{"compound": "La4Se3S3", "space_group": "Pmc21", "method": "HISS", "computed direct band gap [eV]": 1.830}
{"compound": "RbVBr6", "space_group": "#12", "method": "HSE06", "computed direct band gap [eV]": 1.380}
{"compound": "B4NPAs2", "space_group": "Pm", "method": "PBEsol", "remark": "doubtful: the gap is so narrow that the bands may be crossed or inverted", "computed direct band gap [eV]": 0.127}
{"compound": "ZnIn2Se4", "space_group": "#111", "method": "HSE06", "computed direct band gap [eV]": 1.822, "harmonic mean of the directional hole effective masses [m0]": 0.356, "experimental value": "ZnIn2Se4 (phase not stated): smallest direct gap = 2.0 eV"}
{"compound": "SrAl2C2", "space_group": "#164", "system": "(0001) in-plane biaxial strain of +2.4%, no out-of-plane cell relaxation", "method": "Hartree-Fock", "computed direct band gap [eV]": 8.173}
{"compound": "K2UO4", "space_group": "I4/mmm", "method": "HSE06", "computed direct band gap [eV]": 4.140}
{"compound": "AcKSe2", "space_group": "#166", "method": "r²SCAN", "computed direct band gap [eV]": 3.141}
{"compound": "Mg4ZnCdS6", "space_group": "#12", "system": "at 5 gigapascals", "method": "HSE06", "computed direct band gap [eV]": 2.746}